{"formula": "AgZnAsO4", "sg": "I-4", "case": "-0.75% biaxial strain in the (001) plane", "xc": "HSE06 hybrid DFT", "calculated energy band gap [eV]": 2.77}
{"formula": "NbRhNi4", "sg": "F-43m", "xc": "DFT (PBEsol)", "heat of formation [eV per atom]": -0.28}
{"formula": "cadmium(II) selenide", "sg": "Fm-3m", "case": "(001) biaxial strain, ε = -1%", "xc": "DFT (PBEsol)", "lowest zone-center optical phonon frequency (negative if imaginary) [cm^-1]": 83.69}
{"formula": "Mg4La2AlInO2", "sg": "I4/mmm", "xc": "MACE-MPA-0 (machine-learned potential)", "isotropic shear modulus μ (Hill approximation) [GPa]": 43.31, "aggregate Young's modulus Y (VRH) [GPa]": 103.6, "C11 [GPa]": 127.3, "C12 [GPa]": -7.31, "C13 [GPa]": 35.93, "C33 [GPa]": 140.2}
{"formula": "Sc6AlN7", "sg": "Immm", "xc": "PET-OMAD-S (machine-learned potential)", "bulk modulus [GPa]": 201}
{"formula": "In3AlP3As", "sg": "Amm2", "xc": "GAM", "remark": "doubtful: the reference from which the result counts may be unsound", "heat of formation [eV per atom]": -0.04}
{"formula": "HfCuSn", "sg": "P6_3mc", "xc": "DFT (PBEsol)", "remark": "without LO-TO splitting", "highest-frequency Γ mode without LO–TO splitting [cm^-1]": 214}
{"formula": "Ba2TaSnO6", "sg": "P4/mmm", "case": "+1.5% strain along [110], no Poisson relaxation", "xc": "MACE-MPA-0 (machine-learned potential)", "lowest zone-center optical phonon frequency (negative if imaginary) [cm^-1]": -106.0}